Simulation summary

Q: What does r2SCAN+rVV10 give for C2H18N8O8P2 (P-1, no. 2)?
A: The principal component of the electric field gradient at the carbon site is 2.71 ×10²¹ V/m², the carbon electric field gradient (EFG) asymmetry parameter is 0.11, the principal component of the electric field gradient at the phosphorus site is 2.26 ×10²¹ V/m² and the phosphorus electric field gradient (EFG) asymmetry parameter is 0.98.

Task: estimate the r2SCAN meta-GGA result for Mg3 Ni2 Si1 (Fd-3m, no. 227).
Answer: principal component of the electric field gradient at the magnesium site -1.40 ×10²¹ V/m², magnesium electric field gradient (EFG) asymmetry parameter 0.35, magnitude of C_Q(Mg) 6.72 MHz, highest Mg NQR frequency 1.97 MHz, principal component of the electric field gradient at the nickel site -3.51 ×10²¹ V/m² and nickel electric field gradient (EFG) asymmetry parameter 0.00

Q: What does r2SCAN meta-GGA give for Y2NiRh3 (R-3m)?
A: The principal component of the electric field gradient at the rhodium site is -7.26 ×10²¹ V/m² and the rhodium electric field gradient (EFG) asymmetry parameter is 0.54.

Q: What does r2SCAN meta-GGA give for Br1 H1 O1 Pb1 (Pnma, no. 62)?
A: The principal component of the electric field gradient at the hydrogen site is 4.31 ×10²¹ V/m², the hydrogen electric field gradient (EFG) asymmetry parameter is 0.01, the magnitude of C_Q(H) is 0.298 MHz, the highest H NQR frequency is 0.224 MHz, the principal component of the electric field gradient at the bromine site is 4.75 ×10²¹ V/m² and the bromine electric field gradient (EFG) asymmetry parameter is 0.29.

Task: estimate the r2SCAN meta-GGA result for Sr13Rh2 (P-1).
Answer: principal component of the electric field gradient at the rhodium site -1.09 ×10²¹ V/m² and rhodium electric field gradient (EFG) asymmetry parameter 0.15

Q: What does r2SCAN+U give for Cd1 Ni2 O6 Te1 (R3, no. 146)?
A: The principal component of the electric field gradient at the cadmium site is 7.02 ×10²¹ V/m², the cadmium electric field gradient (EFG) asymmetry parameter is 0.00, the principal component of the electric field gradient at the tellurium site is 1.37 ×10²¹ V/m² and the tellurium electric field gradient (EFG) asymmetry parameter is 0.00.

Task: estimate the r2SCAN meta-GGA result for KTl(HF2)2 (I422).
Answer: principal component of the electric field gradient at the hydrogen site 0.79 ×10²¹ V/m², hydrogen electric field gradient (EFG) asymmetry parameter 0.03, magnitude of C_Q(H) 0.055 MHz, highest H NQR frequency 0.041 MHz, principal component of the electric field gradient at the fluorine site 9.56 ×10²¹ V/m² and fluorine electric field gradient (EFG) asymmetry parameter 0.11

Q: What does r2SCAN meta-GGA give for Fe3 Ga1 Rh4 (P4/mmm, no. 123)?
A: The principal component of the electric field gradient at the rhodium site is 1.16 ×10²¹ V/m², the rhodium electric field gradient (EFG) asymmetry parameter is 0.75, the principal component of the electric field gradient at the gallium site is 0.20 ×10²¹ V/m², the gallium electric field gradient (EFG) asymmetry parameter is 0.00, the magnitude of C_Q(Ga) is 0.807 MHz and the highest Ga NQR frequency is 0.403 MHz.

Q: What does r2SCAN+rVV10 give for Sr2GeTe4 (P21/m)?
A: The principal component of the electric field gradient at the germanium site is 1.98 ×10²¹ V/m², the germanium electric field gradient (EFG) asymmetry parameter is 0.85, the magnitude of C_Q(Ge) is 9.41 MHz and the highest Ge NQR frequency is 1.47 MHz.

Q: What does r2SCAN+rVV10 give for C8H2ClIN2S2Se2 (Pc)?
A: The principal component of the electric field gradient at the iodine site is 128 ×10²¹ V/m², the iodine electric field gradient (EFG) asymmetry parameter is 0.04, the magnitude of C_Q(I) is 2127 MHz, the highest I NQR frequency is 638 MHz, the principal component of the electric field gradient at the chlorine site is 37.5 ×10²¹ V/m² and the chlorine electric field gradient (EFG) asymmetry parameter is 0.08.

Q: What does r2SCAN meta-GGA give for Ag1 Mg3 Y2 (Pmm2, no. 25)?
A: The principal component of the electric field gradient at the silver site is 8.75 ×10²¹ V/m² and the silver electric field gradient (EFG) asymmetry parameter is 0.27.

Q: What does r2SCAN meta-GGA give for Ag1 Mg6 Pt2 (P-3m1, no. 164)?
A: The principal component of the electric field gradient at the silver site is 1.34 ×10²¹ V/m² and the silver electric field gradient (EFG) asymmetry parameter is 0.00.

Task: estimate the r2SCAN meta-GGA result for AgGa8Al6 (P-3).
Answer: principal component of the electric field gradient at the silver site 4.87 ×10²¹ V/m², silver electric field gradient (EFG) asymmetry parameter 0.00, principal component of the electric field gradient at the aluminum site -1.07 ×10²¹ V/m², aluminum electric field gradient (EFG) asymmetry parameter 0.11, magnitude of C_Q(Al) 3.78 MHz and highest Al NQR frequency 1.13 MHz

Task: estimate the r2SCAN+rVV10 result for K2CaGeCl6 (R3).
Answer: principal component of the electric field gradient at the calcium site 0.57 ×10²¹ V/m², calcium electric field gradient (EFG) asymmetry parameter 0.00, magnitude of C_Q(Ca) 0.563 MHz, highest Ca NQR frequency 0.121 MHz, principal component of the electric field gradient at the germanium site 0.41 ×10²¹ V/m² and germanium electric field gradient (EFG) asymmetry parameter 0.00

Q: What does r2SCAN+U give for Sr2FeHfO6 (Fm-3m)?
A: The principal component of the electric field gradient at the strontium site is 0.00 ×10²¹ V/m², the principal component of the electric field gradient at the oxygen site is 6.04 ×10²¹ V/m², the oxygen electric field gradient (EFG) asymmetry parameter is 0.01, the magnitude of C_Q(O) is 3.74 MHz and the highest O NQR frequency is 1.12 MHz.

Q: What does r2SCAN+rVV10 give for Cs2 Pb1 Pu1 Se4 (P2/m, no. 10)?
A: The principal component of the electric field gradient at the lead site is 2.47 ×10²¹ V/m² and the lead electric field gradient (EFG) asymmetry parameter is 0.41.